First-principles data

crystal	symmetry	case	method	result
hcp hafnium	P63/mmc	(10-10) surface, d_slab = 10.9 Å	PET-OMat-S (machine-learned potential)	surface energy 1.98 J/m2
tetragonal NbP (niobium phosphide)	I41md	(110) surface, d_slab = 5.9 Å	DFT-PBEsol	work function 3.87 eV
IrCuAl2	P4/mmm	-	PET-MAD-S 1.6 (machine-learned potential)	lowest optical phonon at the zone centre (negative if imaginary) 118.2 cm⁻¹
SiO2 (silicon dioxide)	-	(001)-cut slab, ~9 Å thick	HSE06@PBE	calculated band gap 5.55 eV